First-principles data

| Crystal | Symmetry | Functional | Result | measured |
|---|---|---|---|---|
| K2CaNpTe4 | P2/m, monoclinic | r2SCAN+rVV10 shifted to the HSE06 gap | refractive index n (λ → ∞) 2.53; electronic contribution to the dielectric constant 6.38; n at 589 nm 2.69; Δn (long-wavelength limit) 0.268; birefringence value (Δn) at λ = 589 nm 0.424; energy at which direct absorption first reaches 1 per micrometre 1.58 eV | - |
| InOsO4 | P21/c, monoclinic | r2SCAN shifted to the HSE06 gap | refractive index n (λ → ∞) 2.71; electronic contribution to the dielectric constant 7.34; n at 589 nm 3.31; Δn (long-wavelength limit) 0.348; birefringence value (Δn) at λ = 589 nm 0.773; energy at which direct absorption first reaches 1 per micrometre 1.80 eV | - |
| TlNdP4O12 | P21/c, monoclinic | r2SCAN shifted to the HSE06 gap | refractive index n (λ → ∞) 1.69; electronic contribution to the dielectric constant 2.84; n at 589 nm 1.70; Δn (long-wavelength limit) 0.006; birefringence value (Δn) at λ = 589 nm 0.007; Abbe number 57 | - |
| Ti2Ni2AlBi | I-42d, tetragonal | r2SCAN shifted to the HSE06 gap | refractive index n (λ → ∞) 4.77; electronic contribution to the dielectric constant 22.8; n at 589 nm 4.57; Δn (long-wavelength limit) 0.033; birefringence value (Δn) at λ = 589 nm 0.598; energy at which direct absorption first reaches 1 per micrometre 1.00 eV | - |
| Ba5As4 | Cmce, orthorhombic | r2SCAN+rVV10 shifted to the HSE06 gap | refractive index n (λ → ∞) 2.95; electronic contribution to the dielectric constant 8.68; n at 589 nm 3.63; Δn (long-wavelength limit) 0.023; birefringence value (Δn) at λ = 589 nm 0.238; energy at which direct absorption first reaches 1 per micrometre 1.56 eV | - |
| SrPb2US6 | R3 | r2SCAN shifted to the HSE06 gap+SOC | refractive index n (λ → ∞) 2.71; electronic contribution to the dielectric constant 7.35; n at 589 nm 3.17; Δn (long-wavelength limit) 0.118; birefringence value (Δn) at λ = 589 nm 0.332; energy at which direct absorption first reaches 1 per micrometre 1.90 eV | - |
| Li2AcPuSe4 | P2/m, monoclinic | r2SCAN+rVV10 shifted to the HSE06 gap | refractive index n (λ → ∞) 2.36; electronic contribution to the dielectric constant 5.56; n at 589 nm 2.50; Δn (long-wavelength limit) 0.146; birefringence value (Δn) at λ = 589 nm 0.224; energy at which direct absorption first reaches 1 per micrometre 2.58 eV | - |
| struvite-type TlMgAsO4·6H2O | - | r2SCAN+rVV10 shifted to the HSE06 gap | refractive index n (λ → ∞) 1.63; electronic contribution to the dielectric constant 2.64; n at 589 nm 1.65; Δn (long-wavelength limit) 0.007; birefringence value (Δn) at λ = 589 nm 0.008; Abbe number 46 | - |
| CsTlMgBr4 | P21/m, monoclinic | r2SCAN shifted to the HSE06 gap+SOC | refractive index n (λ → ∞) 1.85; electronic contribution to the dielectric constant 3.44; n at 589 nm 1.91; Δn (long-wavelength limit) 0.063; birefringence value (Δn) at λ = 589 nm 0.073; Abbe number 22 | - |
| ScF3 | P6/mmm, hexagonal | r2SCAN shifted to the HSE06 gap | refractive index n (λ → ∞) 1.39; electronic contribution to the dielectric constant 1.92; n at 589 nm 1.39; Δn (long-wavelength limit) 0.001; birefringence value (Δn) at λ = 589 nm 0.001; Abbe number 75 | ScF3 (Pm-3m): refractive index 1.401 (at 589 nm) |
| PmPuBr5 | P21/m, monoclinic | r2SCAN+rVV10 shifted to the HSE06 gap | refractive index n (λ → ∞) 2.80; electronic contribution to the dielectric constant 7.83; n at 589 nm 2.12; Δn (long-wavelength limit) 0.983; birefringence value (Δn) at λ = 589 nm 0.399; energy at which direct absorption first reaches 1 per micrometre 0.61 eV | - |
| CsNaPdBi2 | Cmcm, orthorhombic | r2SCAN+rVV10 shifted to the HSE06 gap | refractive index n (λ → ∞) 3.85; electronic contribution to the dielectric constant 14.8; n at 589 nm 2.96; Δn (long-wavelength limit) 0.019; birefringence value (Δn) at λ = 589 nm 1.401; energy at which direct absorption first reaches 1 per micrometre 1.10 eV | - |
| C4H16I4N2O2Pb | P21/c, monoclinic | r2SCAN shifted to the HSE06 gap+SOC | refractive index n (λ → ∞) 2.10; electronic contribution to the dielectric constant 4.43; n at 589 nm 2.41; Δn (long-wavelength limit) 0.078; birefringence value (Δn) at λ = 589 nm 0.218; energy at which direct absorption first reaches 1 per micrometre 1.67 eV | - |
| Rb2PtBr3Cl | Amm2, orthorhombic | r2SCAN+rVV10 shifted to the HSE06 gap | refractive index n (λ → ∞) 1.78; electronic contribution to the dielectric constant 3.16; n at 589 nm 1.82; Δn (long-wavelength limit) 0.203; birefringence value (Δn) at λ = 589 nm 0.231; Abbe number 26 | - |
| Gd2Mn3Sb4S12 | P-1 | r2SCAN shifted to the HSE06 gap | refractive index n (λ → ∞) 3.05; electronic contribution to the dielectric constant 9.29; n at 589 nm 3.61; Δn (long-wavelength limit) 0.243; birefringence value (Δn) at λ = 589 nm 0.350; energy at which direct absorption first reaches 1 per micrometre 2.08 eV | - |
| CsCeCrO4 | Imma | r2SCAN+U shifted to the HSE06 gap | refractive index n (λ → ∞) 2.12; electronic contribution to the dielectric constant 4.48; n at 589 nm 2.22; Δn (long-wavelength limit) 0.116; birefringence value (Δn) at λ = 589 nm 0.159; energy at which direct absorption first reaches 1 per micrometre 2.65 eV | - |